Calculations on zinc blende GaN co-doped with 4.17% Be and 4.17% Hf on the cation sites (cell and ions relaxed to zero stress, single Ga₄₄Be₂Hf₂N₄₈ SQS cell) with PBEsol (remark: not checked against measurements) yield an energy relative to the wurtzite phase of 22.2 meV per formula unit. Calculations on (Mg, Si) co-doped layered hexagonal Al₀.₇₅Sc₀.₂₅N with 4.17% Mg and 4.17% Si on the cation sites, layers held flat (cell and ions relaxed to zero stress, single Al₃₂Sc₁₂Si₂Mg₂N₄₈ SQS cell) with r2SCAN (remark: not checked against measurements) yield an energy relative to the wurtzite phase of 126.4 meV per formula unit. With PBEsol, we obtain for (Li, Si) co-doped layered hexagonal GaN with 12.5% Li and 25% Si on the cation sites, layers held flat (cell and ions relaxed to zero stress, single Ga₃₀Si₁₂Li₆N₄₈ SQS cell) (remark: not checked against measurements) an energy relative to the wurtzite phase of 378.2 meV per formula unit. With r2SCAN+rVV10, we obtain for (Li, Zr) co-doped layered hexagonal GaN with 12.5% Li and 25% Zr on the cation sites, layers held flat (cell and ions relaxed to zero stress, single Ga₃₀Zr₁₂Li₆N₄₈ SQS cell) (remark: not checked against measurements) an energy relative to the wurtzite phase of 146.1 meV per formula unit. With LDA, we obtain for layered hexagonal (held flat) GaN with Li on 8.33% of the cation sites and Ti on 16.7% of the cation sites (stress-free, one quasi-random Ga36Ti8Li4N48 cell) (remark: not checked against measurements) an energy relative to the wurtzite phase of 268.0 meV per formula unit. With r2SCAN, we obtain for rock-salt AlN co-doped with 25 at.% Mg and 25 at.% Ge (cation basis) (cell and ions relaxed to zero stress, single Al₂₄Mg₁₂Ge₁₂N₄₈ SQS cell) (remark: the same calculation in r2SCAN+rVV10 missed its lab check) an energy relative to the wurtzite phase of 380.0 meV per formula unit. Calculations on cubic zinc-blende ZnO with Si substituted on 4.17% of the cation sites and 4.17% of the cation sites left vacant for charge compensation (cell and ions relaxed to zero stress, single Zn₄₄Si₂O₄₈ SQS cell) with HSE06 on r2SCAN+rVV10 geometries (remark: not checked against measurements) yield an energy relative to the wurtzite phase of 24.5 meV per formula unit. With PBEsol, we obtain for Zn₀.₆₇Mg₀.₃₃O in the flat-layer P6_3/mmc-type hexagonal structure (planarity imposed), cation sites 12.5% occupied by La and 6.25% vacant for charge neutrality (cell and ions relaxed to zero stress, single Zn₂₃Mg₁₆La₆O₄₈ SQS cell) (remark: not checked against measurements) an energy relative to the wurtzite phase of 79.0 meV per formula unit.